PBEsol ΔSCF on r2SCAN+rVV10 geometries gives a Si atom (bonded to H and 3 C) of intact adsorbed SiHMe3 on clean C54 TiSi2(001) surface (adsorbate coverage of 0.64 per nm²) (remark: not checked against measurements; the thin slab distorts; the surface is metastable, as it has a lower form; at best metastable, as a reacted form is lower) a core-level Si 2p3/2 binding-energy shift (relative to Si bonded to H and 3 C in gaseous SiHMe3, after adding the adsorbate-free surface's work function) of -0.95 eV. B2GP-PLYP-D3(BJ)//ωB97X-D3(BJ) gives the gas-phase dissociative electron attachment e⁻ + PtMe2 → PtMe + CH3⁻ (remark: not checked against measurements; includes a large, rough spin-orbit shift) a 0 K thermochemical limit for the reaction of 2.82 eV. r2SCAN+rVV10 gives the reaction Si-F + HF → Si-F + HF of one molecule with one Si-F bond in F-doped silicon oxide (SiOF) with 7 at.% F (amorphous Si36F8O68 model) (at one 1.58 Å bond picked as typical, with the attacked Si bonded to F at 1.58, O at 1.60, O at 1.60 and O at 1.61 Å, and the leaving F to 1 Si, at the transition state) (remark: the glass is a bond-switching model) a Bader charge on the attacked Si atom of 3.27 e, a Bader charge on the leaving F atom of -0.80 e, a q_Bader(F of the molecule) of -0.81 e and a net Bader charge on the transferring H of 0.74 e. rev-vdW-DF2 predicts that the reaction MoF6(g) + 2 (CH3)3CNH2(g) → Mo(s) + 2 CH3C(CH2)CH3(g) + N2(g) + 6 HF(g) (remark: this method missed its lab check, putting depositions too far uphill) has a reaction energy from total electronic energies of 4.51 eV, a reaction free energy at 200 °C with each gas at 1 bar of -0.15 eV, a reaction free energy at 300 °C with each gas at 1 bar of -1.03 eV and a reaction free energy at 400 °C with each gas at 1 bar of -1.91 eV. HSE06 hybrid DFT predicts that InPtY (space group P-62m) (cell and coordinates from the r²SCAN meta-GGA) has an average Fermi velocity of 5.65 ×10⁵ m/s. HSE06+rVV10 on r2SCAN+rVV10 geometries gives one Al atom on free-standing monolayer 1H-MoS2 with two S vacancies, one in each face and as close as they can be, at 4% biaxial tension (remark: the same calculation in r2SCAN+rVV10 missed its lab check) a binding energy at the most stable site, relative to the free atom (positive = bound) of 4.19 eV, an ETS (through-sheet penetration, free atom = 0) of -3.14 eV, an energy at the most stable site relative to an adatom on the pristine sheet of -1.81 eV and a transition-state energy of through-layer migration, adatom on the pristine layer as reference of -0.77 eV. HSE06 hybrid DFT gives model 2 of the a-SiO2/a-InGaZnO4 interface with a nearby O vacancy and added Se (at a depth of 0.5 Å in amorphous InGaZnO4 from interface 1) (remark: one site in one model; includes a wider rearrangement of the stack; a lower structure may be missing; not checked against measurements) a detachment energy of selenium as a free atom, with the charge state staying at +2 of 2.05 eV, a binding energy Eb referenced to an isolated Se atom, positive for a bound state, for the Fermi level at the valence band maximum of amorphous InGaZnO4 of 2.05 eV, an Eb(Se) at EF = midgap of a-InGaZnO4 (vs. free Se atom, Eb > 0 means bound) of 2.05 eV and a binding energy Eb referenced to an isolated Se atom, positive for a bound state, for the Fermi level at the conduction band minimum of amorphous InGaZnO4 of 3.98 eV. HSE06 hybrid DFT gives Zn on Si's site next to interstitial O in diamond cubic Si (space group Fd-3m) (charge -1, spin 1/2, about Cs symmetry, nucleus: Si with 3 Si at 2.33 to 2.36 Å and 1 Zn at 2.36 Å, 3.46 Å from the atom with the most spin) (remark: the isotropic part lacks core polarization) a weakest principal silicon-29 hyperfine coupling of -108 MHz, a ²⁹Si hyperfine parameter A2 (principal values ordered by magnitude) of -111 MHz and a ²⁹Si principal hyperfine coupling constant of largest magnitude of -163 MHz. r2SCAN+rVV10//rev-vdW-DF2 gives the reaction TaBr4* → TaBr3* + Br* on N-terminated ε-TaN(10-11) (remark: the same calculation in rev-vdW-DF2 missed its lab check) an ETS − EIS, with the adsorbed reactant as initial state of 0.19 eV. HSE06 hybrid DFT gives wz-AlN:Li,Ta with 8.33% Li and 8.33% Ta as percentages of all cation sites (fully relaxed, single Al40Li4Ta4N48 SQS) (remark: this method missed its lab check) a theoretical band gap (counting any defect levels) of 1.98 eV. r2SCAN meta-GGA predicts that an In atom (bonded to 6 O at 2.09 to 2.44 Å) in amorphous oxide with a metal composition of In:Ga:Zn = 5:1:6 (undefected host, quenched structure no. 3) (remark: such values missed their lab check, which had only other elements; a learned potential made the glass; the sign means little, as η is near 1) has a ¹¹⁵In NQCC (C_Q) of 267 MHz and an EFG asymmetry parameter η of 0.96. r2SCAN meta-GGA gives an In atom (neighbours O at 2.06, 2.13, 2.17, 2.23, 2.24 and 2.34 Å; nearest metal Ga at 2.84 Å; 5.05 Å from the defect) at an O vacancy holding one H (charge 0; as H on metal; the missing O was bonded to 1 In, 1 Ga and 1 Zn; nearest metals Zn at 1.8 Å, In at 2.4 Å, Ga at 2.8 Å, In at 3.2 Å and Zn at 3.4 Å) in low-density amorphous InGaZnO4 (5.53 g/cm³) (remark: not checked against measurements; a learned potential made the glass; it may ionize in a larger cell; this method's Ga and In couplings were 30 to 70% too small in two measured radicals; the isotropic part lacks core polarization; this form is never the stable one in HSE06) a Fermi contact term for ¹¹⁵In of 92.6 MHz, a ¹¹⁵In A-tensor principal value (smallest by absolute value) of 91.4 MHz, an intermediate-magnitude principal value of the ¹¹⁵In hyperfine tensor of 92.0 MHz and a principal value of A(¹¹⁵In) with the largest magnitude of 94.3 MHz. RPBE + harmonic transition-state theory on rescaled r2SCAN geometries and vibrations predicts that O diffusing interstitially in Hf (space group P63/mmc) (along the fastest axis, almost isotropic, O2 pressure of 1 bar, dilute-solution approximation, compound formation neglected) (remark: the same calculation in r2SCAN missed its lab check on diffusivities; beyond the dilute limit, so only a formal value) has a log10 P (permeability in atoms/m/s, T = 100 °C) of 59.6, a log10 P (permeability in atoms/m/s, T = 400 °C) of 41.0 and a log10 P (permeability in atoms/m/s, T = 800 °C) of 32.5. ωB97M-V//ωB97X-D3(BJ) predicts that gaseous SiF3(dmp) (name: (3-dimethylaminopropyl)trifluorosilane) has a N(2p) character of the hole left by vertical ionisation of 47 %, a C(2p) character of the hole left by vertical ionisation of 22 %, a H(1s) character of the hole left by vertical ionisation of 16 %, a F(2p) character of the hole left by vertical ionisation of 6 % and an rms radius of the orbital vacated by ionization without geometry relaxation of 1.9 Å. r2SCAN meta-GGA predicts that a Si dangling bond (backed by two O and one Si) near the interface of SiO2 on Si(001) (model 2) (0.9 Å into the amorphous SiO2 from interface 1, total charge 0, reaction: Si• + H2O → Si-OH + H) (remark: one path at one site in one model; the bonds that change differ from those named; only H's modes are counted; not checked against measurements) has a zero-point energy of the transition state minus that of the reactant state, with hydrogen of -0.269 eV, a ZPE correction to the forward barrier (D) of -0.190 eV, a ZPE(transition state) − ZPE(final state) for hydrogen of 0.017 eV, a zero-point correction to the reverse barrier with deuterium of 0.012 eV, a ZPE correction to the reaction energy (H) of -0.286 eV and a reaction-energy shift from zero-point motion for ²H of -0.202 eV. r2SCAN ΔSCF on r2SCAN+rVV10 geometries predicts that an O atom (in MoO2; bonded to Mo) of the adsorbed product of the step MoO2Cl* → MoO2* + Cl* (earlier: MoO2Cl2 dissociates at its bond to Cl) on bare Co(0001) (coverage 1.19 per nm²) (remark: its lab check passed, but had no case like this; the product may have lower forms) has an O 1s BE (vs. EF, one-point calibration to experiment) of 529.33 eV.